Calculated properties

| compound | space group | method | result |
|---|---|---|---|
| Li3ScNi2 | P3 | r²SCAN | D_calc 3.26 g/cc; energy relative to competing phases 80 meV atom⁻¹; cohesive energy per atom 3.17 eV per atom; electronic DOS g(E_F) 0.52 per eV per atom |
| Ga8C | C2/m | r²SCAN | heat of formation 0.0 eV per atom |
| Zn3MnVN4 | P2 | r²SCAN | net magnetic moment μ 0.0 μ_B/atom |
| TaOsIr | Imm2 | r²SCAN | G 124 GPa; Young's modulus 330 GPa |